Computed values

compound, symmetry, case, method, lowest zone-centre optic mode frequency (negative when imaginary) [cm^-1]
ordered In0.25Al0.75As, Pmm2, -, DFT-r2SCAN, 64.84
dhcp palladium, -, -0.8% uniaxial strain along [11-20], DFT-PBEsol, 54.74
NaZnAsO4, I-4, -, DFT-PBEsol, 128.2
Rb2PdF5, P4/mmm, +1.2% biaxial strain in the (100) plane, DFT-PBEsol, 41.83